Simulation summary

At the HSE06 hybrid DFT level, Si substituting for Ga (site 2 of 2) in Ga2Al3BAs6 in Pm (1 in 4) (remark: doubtful: it includes the strain energy of another functional's geometry) shows a substitutional energy of 1.7 eV.
According to r²SCAN+rVV10, a two-dimensional structure of ordered Hf0.5Zr0.25Ti0.25Te2 in C2/m, no. 12 (1L) has a N(E) within ~0.2 eV of EF of 0.275 states/eV per atom.
According to HSE06 hybrid DFT, the (11-20) surface of CaLa2ZrO6 in R-3 (8.9 Å film) has a calculated minimum direct band gap of 4.759 eV.
According to HSE06 hybrid DFT, the MAX-phase Ti2GaN(10-10) surface (10.3 Å slab) has a work function φ of 4.0 eV.